First-principles data

- BiNaS₂ (R-3m), -0.8% (0001) biaxial strain: LDA mean electron mass 0.22 m_e
- InAlO3 (R3m): PBE mean electron mass 0.25 m_e
- AlInScN₃ (P3m1), -2.25% equibiaxial strain in (10-10), other strain components zero: LDA mean electron mass 0.52 m_e
- SrBi2O6 (P-31m): MS2 mean electron mass 0.39 m_e
- Ge₈S₂Se₅Te (Pm), [100] axis strained by +2%, remaining dimensions unchanged: LDA (remark: doubtful) mean electron mass 0.26 m_e
- YGaN₂ (Cm): PBE mean electron mass 0.21 m_e
- AlBN₂ (P-4m2), -2.4% (001) biaxial strain: r²SCAN (remark: doubtful) mean electron mass 0.49 m_e
- SnSiO₄ (F-43m): PBE mean electron mass 0.47 m_e
- Mo₃S₄Se₂, 2D slab: PBEsol mean electron mass 0.50 m_e
- MoWS2Se2 (P-6m2): PBE+D3(BJ) mean electron mass 0.50 m_e
- Bi₂SeTe₂, 2D slab: LDA (VWN) mean electron mass 0.09 m_e
- Cd₅S₂Se₂Te (I-4m2), -4.5% strain applied along the [001] axis: r²SCAN mean electron mass 0.11 m_e
- MgS (P6₃mc), -3% (0001) biaxial strain: r2SCAN+D4 mean electron mass 0.28 m_e
- TaAlO₄ (C2/m), -3.6% (001) biaxial strain: PBEsol mean electron mass 1.05 m_e
- Zn₃Cd₃S₅Se (P3m1), +2% strain applied along the [11-20] axis: PBEsol mean electron mass 0.12 m_e
- HgCd₂MgSe₄ (Cm): r²SCAN mean electron mass 0.10 m_e
- Mo₃WS₈ (Pmm2): PBE+D3(BJ) (remark: doubtful) mean electron mass 0.66 m_e
- Mg2SiGeO6 (R3): PBE mean electron mass 0.39 m_e
- NbScCa₂O₆ (Pmm2): PBEsol (remark: doubtful) mean electron mass 0.97 m_e
- MgCaF₄ (Cmc2₁), under 4 GPa pressure: PBE mean electron mass 0.62 m_e
- InSc₂N₃ (Immm), -3% strain applied along the [010] axis: LDA mean electron mass 0.41 m_e
- ZrSSe, sheet, +1% biaxial strain in its plane: PBE mean electron mass 0.44 m_e
- ideal beta-cristobalite GeO₂ (Fd-3m): GLLB-SC mean electron mass 0.38 m_e
- Zn₂Pb₂TeSe₃ (Fmm2): PBE mean electron mass 0.28 m_e